Computed values

1. In-Ga-Zn oxide (amorphous, 1:3:2 metal atomic ratio), O atom (bonded to 2 Ga and 1 Zn at 1.82 to 1.99 Å), pristine structure from quench run 5: r²SCAN (remark: such values missed their lab check; a learned potential made the glass) quadrupole coupling C_Q of ¹⁷O 4.47 MHz, field-gradient asymmetry η 0.87
2. In-Ga-Zn oxide (amorphous, 2:3:1 metal atomic ratio), O atom (bonded to 1 In, 1 Ga and 1 Zn at 1.79 to 2.12 Å), pristine structure from quench run 1: LAK on r²SCAN geometries (remark: such values missed their lab check; a learned potential made the glass) quadrupole coupling C_Q of ¹⁷O -5.06 MHz